Calculated properties

r2SCAN run on GaAl2Sb3 (P3m1, trigonal) finished: unit-cell parameter a = 4.364 Å, lattice constant c = 10.67 Å
HSE06@PBE run on (010)-oriented NaLiS2 surface (C2/m, monoclinic), 6.9 Å thick film finished: IP = 5.22 eV
PBE run on (10-11)-oriented T2-MgAl2C2 surface (P-3m1, trigonal), 7.9 Å thick film finished: calculated smallest valence-to-conduction band gap at the same k-point = 1.644 eV
r2SCAN run on TaSiC2 (P3m1, trigonal) finished: density of states N(E) averaged over approximately E_F ± 0.4 eV = 0.389 states/eV per atom
PBEsol run on Ti2CN (R-3m), O substituting for N, 1 in 7 finished: unit-cell parameter a = 3.002 Å, lattice constant c = 14.78 Å, average distance from the dopant site to its 6 nearest neighbors = 2.183 Å, relative variation of the volume per atom = 0.252 %
HSE06@PBE run on HfSSe (P3m1), sheet, 3 layers finished: calculated bandgap energy = 1.40 eV
PBEsol run on ZrNiGeSi (Pm) finished: unit-cell parameter a = 6.085 Å, length of lattice vector b = 2.975 Å, lattice constant c = 6.804 Å, β angle of the conventional unit cell = 90.31 °
SevenNet-l3i5 (machine-learned potential) run on CaCdF4 (R-3m, rhombohedral), point defect Cd_i^0, 24-atom supercell, elemental reference states finished: E_f = 3.10 eV